Computed values

Crystal; Case; Functional; Shortest distance from the molecule's H to an inhibitor's H [Å]; Height of the precursor's Al above the undisturbed layer's top heavy atom [Å]; Net Bader charge of the adsorbed molecule [e]
bare Cu(111); "trihydrido(trimethylamine)aluminium adsorbed on a full inhibitor layer of aniline (bound by aniline → C6H6N* + ½ H2; 5.4 per nm²), 1.48 nm² cell"; r²SCAN+rVV10; 2.32; 3.7; 0.01